DFT results

Q: What does r2SCAN meta-GGA give for the (110) surface of monoclinic Ag₂GeS₃ in Cc?
A: The surface energy γ is 0.29 J/m2.

Task: estimate the r2SCAN meta-GGA result for the (101) surface of tetragonal Ti₅SiSb₂ in I4/mcm.
Answer: surface energy γ 1.66 J/m2

Q: What does r2SCAN meta-GGA give for the (107) surface of Mg3Ag2 in I4/mmm?
A: The surface energy γ is 0.90 J/m2.

Q: What does r2SCAN meta-GGA give for the (111) surface of cubic Zn₃Ni₂Si in Fd-3m (ISPIN = 1)?
A: The surface energy γ is 1.64 J/m2.

Q: What does r2SCAN+rVV10 give for the (110) surface of chalcopyrite ZnSiP2 in I-42d?
A: The surface energy γ is 1.12 J/m2.

Task: estimate the r2SCAN meta-GGA result for the (100) surface of monoclinic Sb₃S₄Cl in C2/m.
Answer: surface energy γ 0.04 J/m2

Q: What does r2SCAN meta-GGA give for the (110) surface of Ag2S in P212121?
A: The surface energy γ is 0.37 J/m2.

Task: estimate the r2SCAN meta-GGA result for the (121) surface of La3B2N4 in Immm.
Answer: surface energy γ 1.10 J/m2